Calculated properties

Task: estimate the DD-PBE0 on HSE06 geometries result for a Ca–Mg defect pair (Ca_{Ga}–Mg_{Ga}) in GaN (q = -1, S = 1/2, approximate Cs symmetry).
Answer: total net spin on calcium atoms 0.05 electrons, total net spin on gallium atoms -0.01 electrons, total net spin on magnesium atoms 0.00 electrons and total net spin on nitrogen atoms 0.96 electrons